rev-vdW-DF2 predicts that a bilayer of α-In2Se3-type Ga2Te3 (fourfold side down) midway between AbBcA BcCaB and AbBcA CaAbC stacking (stacking listed bottom to top, anions in uppercase) (remark: not checked against measurements; rough, as the gap is nearly or fully closed; a layer's own planes slip at some shifts, so it may keep its form only by symmetry; sensitive to the choice of valence shells) has a stacking energy relative to AbBcA BcCaB of 18.62 meV per unit cell and an interlayer spacing d (between the facing atomic planes) of 3.295 Å.
transition-state theory on rev-vdW-DF2//r2SCAN+rVV10 predicts that the reaction TiCl4 → TiCl3* + Cl* (dissociative adsorption) on bare Cu2O(111) (1.24 nm² supercell) (remark: r2SCAN+rVV10 missed its lab check on barriers; other bonds change too) has a log10(k$_{f}$/s⁻¹) at 100 °C starting from the adsorbed pre-reaction complex of 8.2, a log10(k$_{f}$/s⁻¹) at 200 °C starting from the adsorbed pre-reaction complex of 9.3, a log10(k$_{f}$/s⁻¹) at 300 °C starting from the adsorbed pre-reaction complex of 10.0 and a log10(k$_{f}$/s⁻¹) at 400 °C starting from the adsorbed pre-reaction complex of 10.5.
HSE06 on r2SCAN+rVV10 geometries predicts that polar orthorhombic (Pca21) Hf0.5Zr0.5O2 with Tm on 18.8% of the cation sites and compensating vacancies on 4.69% of the O sites (stress-free, one quasi-random Hf13Zr13Tm6O61 cell) (remark: not checked against measurements; the polar phase is strongly distorted; 4f levels left out) has a computed energy gap (counting any defect levels) of 4.91 eV.
HSE06 on r2SCAN geometries predicts that an H atom (of a hydroxyl; nearest O at 0.966 and 2.24 Å; its O has Ga at 2.00 Å (which has 5 O), In at 2.38 Å (6 O)) at interstitial H (charge -1; as a hydroxyl; nearest metals Ga at 2.4 Å, Ga at 2.7 Å, Ga at 2.7 Å, In at 2.7 Å and In at 2.8 Å) in amorphous In-Ga-Zn-O (In:Ga:Zn = 1:3:2) (remark: such values missed their lab check, which had only other elements; a learned potential made the glass; metals trap two of the electrons, and in HSE06 such forms are almost never as stable as charge +1) has a C_Q(²H) of 0.300 MHz and a quadrupole asymmetry parameter η of 0.03.